First-principles data

CO_ads on iridium (100) | RPBE//rev-vdW-DF2 (remark: the same calculation in rev-vdW-DF2 missed its lab check) | adsorbate binding energy (negative = attractive) -1.87 eV | formation energy referenced to gas-phase CH4, H2O and H2 0.84 eV
Ru(Me-amd)2(CO)2 adsorbed on Ru(0001) precovered with 5.7 NH per nm², 1.59 nm² cell, Me-amd: N,N'-dimethylacetamidinate | r2SCAN+rVV10//rev-vdW-DF2 (remark: the same calculation in rev-vdW-DF2 missed its lab check on clean surfaces) | adsorbate binding energy (negative = attractive) -4.11 eV | adsorption energy relative to that on the clean surface (positive = destabilized) 1.41 eV